C16H14CoN8 (space group P21/c) by r2SCAN+rVV10 -> n(H 1s) per atom summed over filled states 0.7, occupied H 1s band center relative to the valence band maximum -6.34 eV